DFT results

## ZrSSe, neutral Zr vacancy (next to 2 S and 4 Se) in a sheet, 36-atom cell
r2SCAN meta-GGA results
valence band maximum below the vacuum level: 6.34 eV